DFT results

1. BaMn2Sn2 [I4/mmm], +2.25% shear strain between [100] and [001]: MACE-MPA-0 (machine-learned potential) (remark: without LO-TO splitting) ω_max(Γ) 168 1/cm
2. GaAlN2 [P4/mmm], at 3 GPa: DFT (PBEsol) (remark: without LO-TO splitting) ω_max(Γ) 652 1/cm
3. Ba2Sr2Bi2O [I4/mmm]: HSE06 hybrid DFT formation energy from the elements -1.51 eV per atom
4. V2CGe [P63/mmc], at 9 GPa: PBEsol+DMFT largest long-lived d-shell local moment in the paramagnetic state 0.140 μB, largest instantaneous d-shell magnetic moment 1.777 μB, QP mass enhancement 1.178